Computed values

When a (101)-oriented tetragonal La4YIn5 surface [P4/mmm, #123] (11.2 Å slab) is calculated with r²SCAN, the work function Φ is 3.22 eV. We ran GGA-PBEsol on a (11-20)-oriented rhombohedral NiCu3Al3 surface [R3m, #160] (5.4 Å slab) and found that its work function Φ is 4.17 eV. When a (001)-oriented monoclinic Pd2NiTe4 surface [C2/m, #12] (11.6 Å slab) is calculated with r²SCAN, the work function Φ is 4.82 eV. When a (001)-oriented tetragonal TiPd2 surface [I4/mmm, #139] (17.2 Å slab) is calculated with r²SCAN, the work function Φ is 4.60 eV. We ran GGA-PBEsol on a (11-20) film of Ca2LaAg2Ge2 (about 11 Å thick (on the ordered crystal's own axes), with Cu for the outermost Ag) and found that its work function Φ is 3.24 eV. When a (11-20)-oriented hexagonal HfZrAsP surface [P-6m2, #187] (3.7 Å slab) is calculated with GGA-PBEsol, the work function Φ is 4.60 eV. When a (100)-oriented tetragonal BaLaBi surface [I4/mmm, #139] (4.9 Å slab) is calculated with GGA-PBEsol, the work function Φ is 2.47 eV. We ran optPBE-vdW on a (110)-oriented cubic MnFeAl2 surface [Fm-3m, #225] (4.1 Å slab) and found that its work function Φ is 4.62 eV. We ran PBEsol+SOC on a (110)-oriented tetragonal Mn4FePtNi4 surface [P4/m, #83] (4.7 Å slab) and found that its work function Φ is 4.05 eV. We ran r²SCAN on the (100) surface of BaFe2Se4 [I4/m] (11.5 Å film) and found that its work function Φ is 5.30 eV. When a slab cut parallel to the (10-10) plane of dihafnium silicide (Hf2Si) (approximately 12 Å thick, with Ta on the outermost Hf sites) is calculated with r²SCAN, the work function Φ is 4.16 eV. We ran r²SCAN on a slab cut parallel to the (10-10) plane of Mg5Bi (thickness ≈ 8 Å, indexed as {11-20} in the underlying hexagonal cell, Cd substituted for the outermost Mg) and found that its work function Φ is 3.77 eV. We ran r2SCAN+D3(BJ)-ATM+SOC on a (110)-oriented cubic HfPdAgAl surface [F-43m, #216] (9.1 Å slab) and found that its work function Φ is 4.14 eV. When a (100)-oriented tetragonal Ba3Sn2 surface [P4_32_12, #96] (13.1 Å slab) is calculated with vdW-DF3-opt1, the work function Φ is 2.85 eV. When a slab cut parallel to the (11-20) plane of LiYbPb (approximately 10 Å thick, with Na on the outermost Li sites) is calculated with HSE, the work function Φ is 3.09 eV. When a (110)-oriented cubic SnAu surface [Pm-3m, #221] (12.3 Å slab) is calculated with LDA, the work function Φ is 4.60 eV. When a (001)-oriented orthorhombic CaZnSn surface [Pnma, #62] (11.9 Å slab) is calculated with HSEsol (remark: doubtful), the work function Φ is 2.48 eV. When a (110)-oriented tetragonal MgPt2Al surface [P4/mmm, #123] (10.2 Å slab) is calculated with r²SCAN, the work function Φ is 4.51 eV. When a (10-10)-oriented rhombohedral Sc4RhAu2Ag surface [R-3m, #166] (6.8 Å slab) is calculated with r2SCAN+SOC, the work function Φ is 3.45 eV. We ran r²SCAN on a (001)-oriented tetragonal ScRu4Sn6 surface [I-42m, #121] (9.8 Å slab) and found that its work function Φ is 4.79 eV. We ran LDA on a (110)-oriented cubic WCr surface [Pm-3m, #221] (10.6 Å slab) and found that its work function Φ is 5.04 eV. When a (101)-oriented tetragonal RuPt5 surface [P4/mmm, #123] (8.0 Å slab) is calculated with v2-sregTM, the work function Φ is 5.35 eV. We ran GGA-PBEsol on a slab cut parallel to the (101) plane of Cu2Al5 (approximately 8 Å thick, with Pt on the outermost Cu sites) and found that its work function Φ is 4.37 eV. We ran rev-vdW-DF2 on a (100)-oriented orthorhombic Sc5AsSe4 surface [Immm, #71] (3.8 Å slab) (remark: doubtful: the cell's symmetry or starting geometry may have kept it from a lower structure) and found that its work function Φ is 3.53 eV.